DFT results

BeCu3S4 (P-43m, No. 215) | r2SCAN+D3(BJ) | density of states within about 0.2 eV of the Fermi energy 0.522 states/eV per atom
TaPtS4 (P2/m, No. 10), at 0.5 GPa | rVV10 | density of states within about 0.2 eV of the Fermi energy 0.576 states/eV per atom
La3Cu2Zn4 (C2/m, No. 12) | HSE12 | density of states within about 0.2 eV of the Fermi energy 0.609 states/eV per atom
Zn2GaMg (Pmma, No. 51), uniaxial strain ε = -2% along [001] | PBEsol | density of states within about 0.2 eV of the Fermi energy 0.304 states/eV per atom | E_strained − E_unstrained 1.567 meV per atom | σ (uniaxial, tension positive) -1.386 GPa
TaCo (P4/mmm) | LDA (remark: not the ground state) | density of states within about 0.2 eV of the Fermi energy 1.570 states/eV per atom | Fermi velocity averaged over the Fermi surface 3.400 10⁵ m/s | spin polarisation near the Fermi level -7.80 % | maximum site-projected spin moment 0.202 μ_B
Ga2B3As3Sb2 (Imm2, No. 44), at the lattice parameters of Al2B3As3Sb2 | PBEsol | density of states within about 0.2 eV of the Fermi energy 0.185 states/eV per atom
CuAuNiSn2 (P3m1) | HISS | density of states within about 0.2 eV of the Fermi energy 0.216 states/eV per atom
Y2AuPd3 (P4mm), +1.5% uniaxial strain along [100] | r2SCAN+SOC (remark: doubtful) | density of states within about 0.2 eV of the Fermi energy 0.402 states/eV per atom
Ti4Mn3Ru (Pmmm, No. 47) | r2SCAN (remark: doubtful) | density of states within about 0.2 eV of the Fermi energy 0.707 states/eV per atom | spin polarisation near the Fermi level -70.01 % | maximum site-projected spin moment 1.540 μ_B
NiCuAl2 (P4/mmm, No. 123) | LDA | density of states within about 0.2 eV of the Fermi energy 0.216 states/eV per atom | Fermi velocity averaged over the Fermi surface 9.184 10⁵ m/s
1T-VTe2 (P-3m1, No. 164), uniaxial strain ε = +1% along [0001] | LDA | density of states within about 0.2 eV of the Fermi energy 0.843 states/eV per atom | Fermi velocity averaged over the Fermi surface 2.830 10⁵ m/s | spin polarisation near the Fermi level -1.73 % | maximum site-projected spin moment 0.460 μ_B | E_MCA/V (easy axis positive) -0.761 MJ/m³ | orbital magnetic moment μ_L of the most magnetic species 0.000 μ_B
TaNbMn2Ni4 (P4/mmm), -1% uniaxial strain along [001] | r2SCAN | density of states within about 0.2 eV of the Fermi energy 0.677 states/eV per atom | spin polarisation near the Fermi level -52.65 % | maximum site-projected spin moment 3.077 μ_B | E_strained − E_unstrained 0.842 meV per atom | σ (uniaxial, tension positive) -1.932 GPa